Calculations on MnSbO4 (P2/c) with optB86b-vdW+U+SOC yield a DOS near EF (about ±0.4 eV) of 0.306 states/eV per atom, a largest local magnetic moment (spin contribution) of 3.545 μB and a maximum magnitude of the site-projected orbital moment of 0.017 μB.